Calculated properties

| crystal | space group | system | method | result |
|---|---|---|---|---|
| Sc$_2$TeS | R3m, no. 160 | +2% biaxial strain in the (11-20) plane, other dimensions held | hybrid DFT (HSE06) | calculated band-gap energy 0.00 eV |
| Ba$_2$Ni$_2$SnSbGe$_4$ | Amm2, no. 38 | on the lattice of Ba2Pt2SnSbGe4 | r2SCAN+rVV10 | mean density of states in a window of roughly ±0.2 eV centred on E$_F$ 0.379 states/eV per atom |